formula  system  theory  remark  stable charge state q at EF = EV (4H-SiC) [e]  stable charge state for EF at the 4H-SiC conduction band minimum [e]
polar-face SiO2/4H-SiC structure with one C atom near the interface replaced by O  4.2 Å deep in 4H-SiC, interface 1, Si-face (0001) 4H-SiC/SiO2  DFT-r2SCAN  one site in one model; shallow levels aren't counted  2  0.00
O vacancy with added H near the Al2O3/4H-SiC(0001) interface  0.8 Å into the a-Al2O3 from interface 1, (0001) Si face of 4H-SiC in contact with Al2O3  DFT-r2SCAN  one site in one model; shallow levels aren't counted; includes a wider rearrangement of the stack  1  -1